Task: estimate the r2SCAN+rVV10 result for K$_3$Rh$_9$In$_3$Sn$_8$ (space group R$\bar{3}$m, no. 166).
Answer: energy of formation -0.4 eV per atom

Q: What does r2SCAN give for CaGeN$_2$ (space group I$\bar{4}$2d, no. 122)?
A: The shear modulus is 55 GPa and the Young's modulus is 143 GPa.

Task: estimate the r2SCAN result for NaLi3V4O12 (space group C2).
Answer: net moment 0.0 μB per atom

Q: What does r2SCANh give for Ga20Sn4TeO40 (space group C2/m)?
A: The volume is 12 Å³ per atom.

Task: estimate the r2SCAN result for CaIr (space group I4$_1$/amd, no. 141).
Answer: energy of formation -0.4 eV per atom

Task: estimate the r2SCAN+rVV10 result for Cs$_2$Ga$_7$Te (space group R$\bar{3}$m, no. 166).
Answer: volume 30 Å³ per atom

Task: estimate the r2SCAN result for Be$_{31}$InAsTe$_{31}$ (space group Cm, no. 8).
Answer: density 5.01 g/cm³, energy above competing phases 16 meV/atom and cohesive energy 3.47 eV/atom

Task: estimate the r2SCAN result for Zr$_8$B$_5$AsN$_4$ (space group P$\bar{3}$m1, no. 164).
Answer: density 6.78 g/cm³, energy above competing phases 83 meV/atom, cohesive energy 6.87 eV/atom and states at Fermi level 0.27 per eV per atom

Q: What does r2SCAN give for Co$_2$Rh (space group C2/m, no. 12)?
A: The bulk modulus is 211 GPa.

Q: What does r2SCAN give for ZrRhGe (space group Pnma)?
A: The density is 8.84 g/cm³, the energy above competing phases is -91 meV/atom, the cohesive energy is 6.01 eV/atom and the states at Fermi level is 0.62 per eV per atom.

Task: estimate the r2SCAN+U result for Ca8La8CuFe8Ta7O48 (space group P1).
Answer: volume 12 Å³ per atom

Task: estimate the HSE06 result for Ba$_2$PbZrO$_6$ (space group R$\bar{3}$, no. 148).
Answer: theoretical band gap 3.7 eV

Q: What does the study of a molecule's splitting in DFT (r2SCAN, on a path from the gas that only a learned potential relaxed) give for Ru$_8$PdZn$_7$Sb$_8$(111) (space group Fm$\bar{3}$m, no. 225) (remark: on the Pd side of (111))?
A: The barrier to splitting gaseous H2 in r2SCAN is 0 eV.

Q: What does HSE06 give for Ca$_3$Bi$_2$Al$_2$O$_3$ (space group R32, no. 155)?
A: The theoretical least direct gap is 2.00 eV and the theoretical band gap with spin-orbit coupling is 1.48 eV.

Q: What does r2SCAN give for La$_3$RuIr$_2$In$_3$ (space group P$\bar{6}$2m, no. 189)?
A: The net moment is 0.0 μB per atom.

Task: estimate the r2SCAN+rVV10 result for InSnAsO$_6$ (space group P$\bar{3}$1c, no. 163).
Answer: net moment 0.0 μB per atom